Computed values

With SevenNet-0 (machine-learned potential), we obtain for neutral antisite tellurium on the antimony sublattice in Bi2Sb2Te3 (R-3m, rhombohedral) (vs. pure elements, 28 atoms/cell) a defect formation energy of 0.33 eV.
With HSE06, we obtain for a neutral platinum vacancy in W2Ir9Pt (P4/mmm, tetragonal) (vs. pure elements, 48 atoms/cell) (remark: doubtful: it includes the strain energy of another functional's geometry) a defect formation energy of 1.87 eV.
Calculations on neutral antisite palladium on the magnesium sublattice in Mg2Sc3Pd3 (P6_3/mcm, hexagonal) (vs. pure elements, 32 atoms/cell) with PBEsol yield a defect formation energy of -0.48 eV.
Calculations on a neutral cadmium vacancy in CdSnBi2 (I-42d, tetragonal) (vs. pure elements, 32 atoms/cell) with SOGGA (remark: doubtful: it includes the strain energy of another functional's geometry) yield a defect formation energy of 0.66 eV.
Calculations on neutral antisite palladium on the strontium sublattice in SrPd3P (C2/m, monoclinic) (vs. pure elements, 30 atoms/cell) with SevenNet-l3i5 (machine-learned potential) yield a defect formation energy of 3.30 eV.
With SevenNet-l3i5 (machine-learned potential), we obtain for a neutral sulfur vacancy (site 2 of 3) in Zn2SSe (Pm, monoclinic) (vs. pure elements, 24 atoms/cell) a defect formation energy of 3.78 eV.
Calculations on a neutral tantalum vacancy in TaW5Mo2 (I4/mmm, tetragonal) (vs. pure elements, 32 atoms/cell) with HSE06 (remark: doubtful: it includes the strain energy of another functional's geometry) yield a defect formation energy of 5.27 eV.
With LDA, we obtain for a neutral silicon vacancy (next to 2 Ge, 2 Mo and 2 V) in VMo3Ge5Si3 (Pm, monoclinic) (vs. pure elements, 24 atoms/cell) (remark: doubtful: it includes the strain energy of another functional's geometry) a defect formation energy of 3.66 eV.
With PBEsol, we obtain for a neutral Te vacancy in Cu2GaAlTe4 (I-42m) (32-atom cell, from the pure elements) (remark: doubtful) a defect formation energy of 2.67 eV.
Calculations on a neutral hydrogen vacancy in KPO2H2 (C2/c, monoclinic) (vs. pure elements, 24 atoms/cell) with r2SCAN+D3(BJ)-ATM yield a defect formation energy of 1.47 eV.
Calculations on a neutral silicon vacancy (6-fold site) in Hf2Ni2Si3 (P2_1/m, monoclinic) (vs. pure elements, 28 atoms/cell) with vdW-DF2 (remark: doubtful: it includes the strain energy of another functional's geometry) yield a defect formation energy of 1.59 eV.
Calculations on a neutral potassium vacancy (site 1 of 2) in K3Nb2BiO9 (P-3m1, trigonal) (vs. pure elements, 30 atoms/cell) with SCAN+rVV10 (remark: doubtful: it includes the strain energy of another functional's geometry) yield a defect formation energy of 5.36 eV.
Calculations on neutral interstitial helium in K2CrOF5 (C2/c, monoclinic) (vs. pure elements, 36 atoms/cell) with HSE06 (remark: doubtful: it includes the strain energy of another functional's geometry) yield a defect formation energy of 0.38 eV.
Calculations on a neutral germanium vacancy (3-fold site) in Sr2PdGe2 (C2/m, monoclinic) (vs. pure elements, 30 atoms/cell) with PET-OMat-S (machine-learned potential) yield a defect formation energy of 1.49 eV.
With OFR2, we obtain for a neutral gallium vacancy (site 6 of 6) in Ga6AlAs6Sb (R3m, rhombohedral) (vs. pure elements, 42 atoms/cell) (remark: doubtful: it includes the strain energy of another functional's geometry) a defect formation energy of 2.44 eV.
With PBEsol, we obtain for a neutral Ge-on-Si antisite (site 2 of 10) in Sn3GeSi10 (Cm) (42-atom cell, from the pure elements) a defect formation energy of -0.05 eV.